Computed values

formula, space group, theory, result, measured
Mg3SbAs, "P3m1, trigonal", r2SCAN, theoretical least direct gap 1.11 eV, -
MgPbF6, "R-3, rhombohedral", HSE06, theoretical least direct gap 5.49 eV, -
Pb2ZnWO6, Fm-3m, HSE06, theoretical least direct gap 3.88 eV, -
NaB2AsO6, Pna21, r2SCAN, theoretical least direct gap 4.89 eV, -
V2MgBaNa2O8, "P-3m1, trigonal", PBE0, theoretical least direct gap 6.20 eV; density 3.83 g/cm³, -
N-wollastonite (YSiO2N), "C2/c, monoclinic", HSE06, theoretical least direct gap 5.71 eV, -
LiIO3, "R-3, rhombohedral", HSE06+D3, theoretical least direct gap 4.99 eV; density 4.47 g/cm³; energy above competing phases 104 meV/atom, LiIO3 (P63): density 4.47 g/cm³ (single crystal)
LiHS, "P4/nmm, tetragonal", HSE06, theoretical least direct gap 3.90 eV, -